First-principles data

At the PBE+D3(BJ) level, SnCdO₃ (#155) shows a ΔEf of -1.53 eV/atom.